DFT results

ωB97M-V//r²SCAN+rVV10 run on HCl on OH/H-terminated GaAs(110), one OH per top Ga and one H per top As, coverage 0.74 per nm², reacted: split into Cl (on Ga) and OH2 (with OH from the surface, unbound), 1 Cl-H bond opened (remark: not checked against measurements; the surface is metastable, as it has a lower form) finished: ΔE_ads, reactive, from the gas phase (exothermic < 0) = -1.36 eV
r²SCAN+rVV10 run on NF₃ on the 2×1 reconstructed Ge(100) surface terminated by one Cl per dimer atom, coverage 0.78 per nm², reacted: split into NF2 (on Ge) and F (on Ge), 1 F-N bond opened (remark: not checked against measurements; other products may be lower) finished: ΔE_ads, reactive, from the gas phase (exothermic < 0) = -1.43 eV
vdW-DF2 run on BuPO3H2 adsorbed on TiN(111), with a full layer of O in the places of the next N, coverage 0.68 per nm², reacted: split into C4H10PO3 (on Ti) and H (on O), 1 O-H bond opened (remark: not checked against measurements; an idealized termination; other products may be lower) finished: ΔE_ads, reactive, from the gas phase (exothermic < 0) = -2.50 eV
r²SCAN+rVV10 run on SiH₃(NiPr₂) on the 2×1 reconstructed Si(100) surface terminated by one F per dimer atom, coverage 0.85 per nm², reacted: split into SiC6H16NF (with F from the surface, unbound) and H (on Si), 1 Si-H bond opened (remark: not checked against measurements; other products may be lower) finished: ΔE_ads, reactive, from the gas phase (exothermic < 0) = -1.26 eV
ωB97M-V//r²SCAN+rVV10 run on EtOH adsorbed on hydroxylated bixbyite Y2O3(111), with 3.1 bridging OH per nm², coverage 0.52 per nm², reacted: split into C2H5O (on Y) and H (on O), 1 O-H bond opened (remark: not checked against measurements; other products may be lower) finished: ΔE_ads, reactive, from the gas phase (exothermic < 0) = -1.52 eV
RPBE-D3//r²SCAN+rVV10 run on Hf(NEtMe)4 adsorbed on α-cristobalite SiO2(101) with 4.9 single silanols per nm², coverage 0.61 per nm², reacted: HfC12H34N4 (with H2 from the surface, on O) (remark: the same calculation in r2SCAN+rVV10 missed its lab check; other products may be lower) finished: ΔE_ads, reactive, from the gas phase (exothermic < 0) = -2.76 eV
rev-vdW-DF2//r²SCAN+rVV10 run on ZrCl₄ on the rutile TiO₂ (110) surface, bare, coverage 0.87 per nm², reacted: split into ZrCl3 (on O and Ti) and Cl (on Ti), 1 Zr-Cl bond opened (remark: not checked against measurements; depends on the slab's thickness; other products may be lower) finished: ΔE_ads, reactive, from the gas phase (exothermic < 0) = -2.65 eV
r²SCAN+rVV10 run on Cr(CO)₆ on Ir(111) precovered with 0.25 ML O in fcc sites, (2×2) cell, coverage 0.98 per nm², reacted: split into CrC4O4 (on Ir), CO2 (with O from the surface, unbound) and CO (on Ir), 2 Cr-C bonds opened (remark: not checked against measurements; other products may be lower) finished: ΔE_ads, reactive, from the gas phase (exothermic < 0) = -3.10 eV
HSE06-D3//r²SCAN+rVV10 run on HCl on the fluorinated (0001) surface of wurtzite ZnO, bridging F density 5.6 nm⁻², coverage 0.92 per nm², reacted: split into Cl (on Zn) and H (on O), 1 Cl-H bond opened (remark: not checked against measurements; the slab has an unscreened polarization field) finished: ΔE_ads, reactive, from the gas phase (exothermic < 0) = -1.51 eV
vdW-DF2 run on SO₂Cl₂(ads) on clean Cu(111), coverage 1.14 per nm², reacted: split into SO2 (on Cu) and 2 × Cl (on Cu), 2 S-Cl bonds opened (remark: the same calculation in r2SCAN+rVV10 missed its lab check) finished: ΔE_ads, reactive, from the gas phase (exothermic < 0) = -3.85 eV
RPBE-D3//r²SCAN+rVV10 run on AlMe2(OiPr) adsorbed on bare AlN(10-10), coverage 0.59 per nm², reacted: split into AlC4H10O (on Al and N) and CH3 (on Al), 1 Al-C bond opened (remark: not checked against measurements; counts from the monomer, though the vapour can be largely dimers; other products may be lower) finished: ΔE_ads, reactive, from the gas phase (exothermic < 0) = -4.17 eV
r²SCAN+rVV10 run on H₂Se adsorbed on hydroxylated monoclinic ZrO₂(-111) with 4.5 × 10¹⁴ bridging OH per cm², coverage 0.75 per nm², reacted: split into SeH (on Zr) and H (on O), 1 Se-H bond opened (remark: not checked against measurements; other products may be lower) finished: ΔE_ads, reactive, from the gas phase (exothermic < 0) = -1.31 eV
rev-vdW-DF2 run on Br₂(ads) on clean Rh(111), coverage 1.01 per nm², reacted: split into 2 × Br (on Rh), 1 Br-Br bond opened (remark: the same calculation in r2SCAN+rVV10 missed its lab check) finished: ΔE_ads, reactive, from the gas phase (exothermic < 0) = -4.30 eV
ωB97M-V//r²SCAN+rVV10 run on Si₂H₆ adsorbed on the clean β-Ga₂O₃(010) surface, coverage 0.73 per nm², reacted: split into Si2H5 (on O) and H (on Ga), 1 Si-H bond opened (remark: not checked against measurements; the surface is metastable, as it has a lower form; other products may be lower) finished: ΔE_ads, reactive, from the gas phase (exothermic < 0) = -2.77 eV
vdW-DF2 run on CF₂ adsorbate on a clean CoSi₂(111) substrate ending in a Si/Co/Si trilayer, coverage 0.91 per nm², reacted: split into CF (on Co and Si) and F (on Si), 1 C-F bond opened (remark: not checked against measurements; other products may be lower) finished: ΔE_ads, reactive, from the gas phase (exothermic < 0) = -2.93 eV
vdW-DF2 run on SiH₂Cl₂(ads) on clean W(110), coverage 0.88 per nm², reacted: split into SiH2 (on W) and 2 × Cl (on W), 2 Si-Cl bonds opened (remark: the same calculation in r2SCAN+rVV10 missed its lab check; other products may be lower) finished: ΔE_ads, reactive, from the gas phase (exothermic < 0) = -2.79 eV